Computed values

[HSE06-D3(BJ)//r²SCAN+rVV10 with a ωB97M-V cluster correction] amorphous SiO2 with 4.1 Si-CH3 per nm², etch step (*O)3Si(CH3) + HCl(g) → (*O)2SiCl(CH3) + *OH (HCl breaking the Si-O back bond), at the Si that starts bonded to O at 1.61, O at 1.64, O at 1.66 and C at 1.84 Å, whose 1.66 Å bond breaks, 1.45 nm² cell (remark: r2SCAN+rVV10 missed its lab check on barriers; may include the release of crowding strain; one patch of a glass that a learned potential made; one site of one small amorphous model): forward barrier from the adsorbed state = 1.47 eV, relative TS energy (separated reactants = 0) = 1.10 eV, reverse activation barrier = 2.07 eV
[RPBE//r²SCAN+rVV10] Si(100)-(2×1) passivated with one H per dimer atom (two per dimer), etch step (*Si)2(*SiH)SiH + H2O(g) + H2O(g) → (*Si)2(*SiH)Si(OH) + H2(g) + H2O(g) (H2O replacing H, with a second H2O as the proton's relay), lateral cell area of 1.18 nm² (remark: r2SCAN+rVV10 missed its lab check on barriers): activation energy Ea, referenced to the adsorbed state = 1.26 eV, transition-state energy vs. reactants at infinite separation = 1.39 eV, reverse barrier from the adsorbed products = 1.73 eV, overall barrier including desorption (largest rise from any state to a later one) = 1.39 eV